PBE+D3 predicts that a sheet of InGaS2 [R3m] (3 layers) has a computed smallest direct gap of 1.201 eV. WC gives an orthorhombic ordered AlP₀.₅As₀.₅(100) slab [Pmn2₁] (5.9 Å film) a computed smallest direct gap of 0.351 eV. HSE06@PBE predicts that a trigonal BaTlSiH(112̄0) slab [P3m1] (11.3 Å film) has a computed smallest direct gap of 1.050 eV. DFT-r2SCAN predicts that a tetragonal KNa₂SbS₄(001) slab [I4̄2m] (7.8 Å film) has a computed smallest direct gap of 2.882 eV. DFT-HSE06 gives cubic ScAuGe [F4̄3m] a computed smallest direct gap of 1.063 eV. HSE06@PBE gives the (11-20) surface of Al2AsSb [P3m1] (6.3 Å film) a computed smallest direct gap of 1.467 eV. DFT-HSE06 predicts that a rhombohedral ordered Hg₀.₅Zn₀.₅Te(112̄0) slab [R3m] (6.7 Å film) has a computed smallest direct gap of 1.826 eV. HSE03 predicts that rhombohedral aluminium fluoride has a computed smallest direct gap of 9.894 eV. In experiments on AlF3 (R-3c), the band gap is 11.0 eV (approximate value).